* bare W(110) surface, surface W atom (bonded to H and 10 W, and to Si of the adsorbate; level with the adsorbate-free surface's top heavy atom) beside reacted SiHMe3 (split into C3H9Si (on W) and H (on W)), coverage 0.88 per nm²: RPBE ΔSCF on r2SCAN+rVV10 geometries (remark: its lab check passed, but had no case like this; other products may be lower) E_B(W 4f7/2) (E_F = 0, calibrated to one experimental line) 31.13 eV, W 4f7/2 core-level shift with respect to the substrate line -0.26 eV